{"formula": "the reaction N2H4* → NH2NH* + H* on Ir(111) precovered with 3.1 acac per nm²", "case": "1.61 nm² cell, acac: acetylacetonate", "xc": "harmonic transition-state theory on rev-vdW-DF2", "remark": "this method missed its lab check on clean surfaces' barriers; the layer rearranges into a higher form than its reference, and a lower one may exist; the layer has a lower arrangement that the search missed; the barrier may be too high, as the path starts above the reactants' lowest state; the search may have missed a lower arrangement of the layer", "log₁₀ of the forward rate constant kf (s⁻¹) at 200 °C": 5.4, "log₁₀ of the forward rate constant kf (s⁻¹) at 300 °C": 6.8, "log₁₀ of the forward rate constant kf (s⁻¹) at 400 °C": 7.8}
{"formula": "the reaction Rh(C2H4)2(acac)* → Rh(CH3C(O)CHC(CH2)O)(C2H4)2* + H* on Rh(111) precovered with 15.9 Si per nm²", "case": "1.57 nm² cell, acac: acetylacetonate", "xc": "harmonic transition-state theory on optB88-vdW//rev-vdW-DF2", "remark": "the same calculation in rev-vdW-DF2 missed its lab check on clean surfaces' barriers", "log₁₀ of the forward rate constant kf (s⁻¹) at 200 °C": -5.2, "log₁₀ of the forward rate constant kf (s⁻¹) at 300 °C": -2.2, "log₁₀ of the forward rate constant kf (s⁻¹) at 400 °C": 0.0, "log10 of the reverse reaction rate per site in s⁻¹ at unit coverages and 300 °C": -7.1, "log10 of the probability of reaction per surface impingement from the gas at 300 °C": -10.4}